{"formula": "[Ir(NH3)6]³⁺(aq)", "case": "singlet with an octahedral ligand arrangement", "xc": "B3LYP-D4/C-PCM with no outer waters", "bond length from Ir to ammonia [Å]": 2.106}